Calculations on bis(ethylcyclopentadienyl)ruthenium adsorbed on bare WC(0001), ending in W (0.88 nm² cell, gas at 10 Pa) with transition-state theory on r²SCAN+rVV10 (remark: not checked against measurements; crowded by its periodic images; the adsorbed molecule has a nearly broken bond) yield a log10 of the equilibrium fractional coverage of the molecular (non-dissociated) precursor state at 250 °C, ignoring its reactions of 0.0.

With transition-state theory on r²SCAN+rVV10, we obtain for phenylphosphonic acid adsorbed on clean Cu(111) (0.88 nm² cell, gas at 10 Pa) a log10 of the equilibrium fractional coverage of the molecular (non-dissociated) precursor state at 250 °C, ignoring its reactions of -0.6.

Calculations on tetrakis(dimethylamido)hafnium adsorbed on a full inhibitor layer of 3-hexyne (bound by hexyne → C6H9* + ½ H2; 2.8 per nm²) on clean (100) surface of TiN (1.78 nm² cell, gas at 10 Pa) with transition-state theory on r²SCAN+rVV10 (remark: not checked against measurements; its electronic state is in doubt; with estimated vibrations) yield a log10 of the equilibrium fractional coverage of the molecular (non-dissociated) precursor state at 250 °C, ignoring its reactions of -9.1.

With transition-state theory on optB88-vdW//r²SCAN+rVV10, we obtain for MoCl5 adsorbed on a full inhibitor layer of butanethiol (bound by BuSH → C4H9S* + ½ H2; 5.7 per nm²) on bare Ru(0001) (1.57 nm² cell, gas at 10 Pa) (remark: not checked against measurements; each molecule is taken to wait as the bound ion; the adsorbed precursor is ionized, so this holds only at about one per cell; with estimated vibrations) a log10 of the equilibrium fractional coverage of the molecular (non-dissociated) precursor state at 400 °C, ignoring its reactions of -2.3.

With transition-state theory on r²SCAN+rVV10, we obtain for HfCl4 adsorbed on Si0.5Ge0.5(100)-(2×1), with one H on each dimer atom (1.22 nm² cell, gas at 10 Pa) (remark: not checked against measurements; one random arrangement of the alloy) a log10 of the equilibrium fractional coverage of the molecular (non-dissociated) precursor state at 250 °C, ignoring its reactions of -8.3.

With transition-state theory on rev-vdW-DF2//r²SCAN+rVV10, we obtain for MoCl5 adsorbed on a full inhibitor layer of diethyl sulfide (bound by Et2S → C2H5S* + C2H5*; 2.6 per nm²) on clean Mo(110) (1.54 nm² cell, gas at 10 Pa) (remark: not checked against measurements; the inhibitors move aside, over an unknown barrier; with estimated vibrations) a log10 of the equilibrium fractional coverage of the molecular (non-dissociated) precursor state at 400 °C, ignoring its reactions of 0.0.

With transition-state theory on HSE06-D3(BJ)//r²SCAN+rVV10, we obtain for MoO2Cl2 adsorbed on a full inhibitor layer of aniline (bound by aniline + OH* → C6H6N* + H2O; 3.9 per nm²), less one molecule per cell, on a-Ta2O5 with an OH site density of 4.7 sites/nm² (1.27 nm² cell, gas at 10 Pa) (remark: not checked against measurements; one patch of a glass that a learned potential made; the slab has a lower form; with estimated vibrations) a log10 of the equilibrium fractional coverage of the molecular (non-dissociated) precursor state at 400 °C, ignoring its reactions of -8.0.

Calculations on MoO2Cl2 adsorbed on a full inhibitor layer of benzenethiol (bound by PhSH + NH2* → C6H5S* + NH3; 3.4 per nm²), less one molecule per cell, on a-Si3N4 slab terminated by NH2 (4.3 nm⁻²) and NH (4.3 nm⁻²) (1.16 nm² cell, gas at 10 Pa) with transition-state theory on optB88-vdW//r²SCAN+rVV10 (remark: not checked against measurements; one patch of a glass that a learned potential made; the slab has a lower form; with estimated vibrations) yield a log10 of the equilibrium fractional coverage of the molecular (non-dissociated) precursor state at 400 °C, ignoring its reactions of -4.8.

Calculations on tetraisopropoxohafnium adsorbed on methylated amorphous SiO2 (a model of SiOCH), with 2.8 Si-CH3 and 1.4 OH per nm² (1.45 nm² cell, gas at 10 Pa) with transition-state theory on ωB97M-V//r²SCAN+rVV10 (remark: not checked against measurements; one patch of a glass that a learned potential made; the slab may have a lower form) yield a log10 of the equilibrium fractional coverage of the molecular (non-dissociated) precursor state at 250 °C, ignoring its reactions of -4.1.

With transition-state theory on optB88-vdW//r²SCAN+rVV10, we obtain for Mo(CO)6 adsorbed on amorphous Si2N2O slab bearing NH2 (1.7 nm⁻²), OH (3.4 nm⁻²) and NH (3.4 nm⁻²) (1.18 nm² cell, gas at 10 Pa) (remark: not checked against measurements; one patch of a glass that a learned potential made; the slab has a lower form) a log10 of the equilibrium fractional coverage of the molecular (non-dissociated) precursor state at 250 °C, ignoring its reactions of -6.7.

With transition-state theory on optB88-vdW//r²SCAN+rVV10, we obtain for tris(dimethylamino)silane adsorbed on a full inhibitor layer of aniline (bound by aniline → C6H6N* + ½ H2; 2.0 per nm²), less one molecule per cell, on bare W(110) (1.48 nm² cell, gas at 10 Pa) (remark: not checked against measurements; with estimated vibrations) a log10 of the equilibrium fractional coverage of the molecular (non-dissociated) precursor state at 250 °C, ignoring its reactions of -4.0.

With transition-state theory on r²SCAN+rVV10, we obtain for (tert-butyl)phosphine adsorbed on a-HfO2 with an OH site density of 6.7 sites/nm² (1.19 nm² cell, gas at 10 Pa) (remark: not checked against measurements; one patch of a glass that a learned potential made) a log10 of the equilibrium fractional coverage of the molecular (non-dissociated) precursor state at 250 °C, ignoring its reactions of -4.0.

With transition-state theory on ωB97M-V//r²SCAN+rVV10, we obtain for (dimethylamino)trimethylsilane adsorbed on AlN(0001) with 0.75 ML NH2 + 0.25 ML NH3 on the surface Al atoms (1.00 nm² cell, gas at 10 Pa) (remark: not checked against measurements; the polar slab has an unscreened field) a log10 of the equilibrium fractional coverage of the molecular (non-dissociated) precursor state at 250 °C, ignoring its reactions of -7.6.

Calculations on MoCl5 adsorbed on a full inhibitor layer of aniline (bound by aniline → C6H6N* + H*; 4.5 per nm²) on bare C54-TiSi2(001) (1.57 nm² cell, gas at 10 Pa) with transition-state theory on optB88-vdW//r²SCAN+rVV10 (remark: not checked against measurements; the adsorbed precursor is ionized, so this holds only at about one per cell; the slab has a lower form; with estimated vibrations) yield a log10 of the equilibrium fractional coverage of the molecular (non-dissociated) precursor state at 400 °C, ignoring its reactions of -6.6.

Calculations on H2 adsorbed on amorphous Al2O3 (7.2 OH per nm²) with Mo(NtBu)2(NMe2)2 chemisorbed at a surface O-H site as O-Mo(NtBu)2(NMe2)* after loss of one dimethylamine molecule (2.22 nm² cell, gas at 10 Pa) with transition-state theory on HSE06-D3(BJ)//r²SCAN+rVV10 (remark: not checked against measurements; one patch of a glass that a learned potential made; the precursor's own reaction is doubtful; the slab has a lower form) yield a log10 of the equilibrium fractional coverage of the molecular (non-dissociated) precursor state at 250 °C, ignoring its reactions of -7.7.

With transition-state theory on r²SCAN+rVV10, we obtain for (tert-butyl)phosphine adsorbed on Si(100)-(2×1):H with one H per dimer atom (1.18 nm² cell, gas at 10 Pa) (remark: not checked against measurements) a log10 of the equilibrium fractional coverage of the molecular (non-dissociated) precursor state at 250 °C, ignoring its reactions of -9.8.

With transition-state theory on r²SCAN+rVV10, we obtain for H2O adsorbed on a full inhibitor layer of butylphosphonic acid (bound by BuPO3H2 + OH* → PC4H10O3* + H2O; 5.6 per nm²) on Cu2O(100) with 5.6 bridging OH/nm² (model of native copper oxide) (1.43 nm² cell, gas at 10 Pa) (remark: this method missed its lab check on layers' densities and losses) a log10 of the equilibrium fractional coverage of the molecular (non-dissociated) precursor state at 250 °C, ignoring its reactions of -8.3.

Calculations on Hf(NO3)4 adsorbed on monoclinic ZrO2(-111), hydroxylated (4.5 bridging OH per nm²) (1.33 nm² cell, gas at 10 Pa) with transition-state theory on ωB97M-V//r²SCAN+rVV10 (remark: not checked against measurements; includes a rearrangement of the surface; the adsorbed molecule has a nearly broken bond) yield a log10 of the equilibrium fractional coverage of the molecular (non-dissociated) precursor state at 250 °C, ignoring its reactions of 0.0.

Calculations on acetylacetone (enol) adsorbed on model native oxide of Mo: a-MoO3, 4.1 OH nm⁻² (1.46 nm² cell, gas at 10 Pa) with transition-state theory on ωB97M-V//r²SCAN+rVV10 (remark: not checked against measurements; a structure isn't fully relaxed; one patch of a glass that a learned potential made) yield a log10 of the equilibrium fractional coverage of the molecular (non-dissociated) precursor state at 250 °C, ignoring its reactions of -5.8.